DFT results

One H2O molecule in HfAl2O5 glass (lowest-energy site in one cell, centered 1.98 Å from the nearest atom of the pristine glass, shortest contact H–O 1.50 Å) was studied in PBE0-D3(BJ) on r²SCAN+rVV10 geometries (remark: not checked against measurements; a learned potential made the glass; for the intact gas, which may also react with the glass), where its solution energy (relative to the free gas, negative if bound) equals -0.91 eV.

The reaction [C5H7O2]* + HfCl4 → Cl* + [C5H7O2]HfCl3* at a full inhibitor layer of acetylacetone (enol) (bound by Hacac + OH* → C5H7O2* + H2O; 3.6 per nm²) on OH-terminated amorphous Al2O3 (7.2 OH nm⁻²) (in-plane cell area 1.11 nm², pressure of the gas 10 Pa) was studied in transition-state theory on rev-vdW-DF2//r²SCAN+rVV10 (remark: not checked against measurements; a product has no bond to the surface, and might desorb; an unconfirmed saddle; one patch of a glass that a learned potential made; the slab has a lower form; with estimated vibrations), where its log10 of the net rate per site in s⁻¹ at 150 °C, for this reaction in the absence of competing ones equals -3.4, its log10 of the net rate per site in s⁻¹ at 250 °C, for this reaction in the absence of competing ones equals -0.6 and its log10 of the net rate per site in s⁻¹ at 350 °C, for this reaction in the absence of competing ones equals -0.3.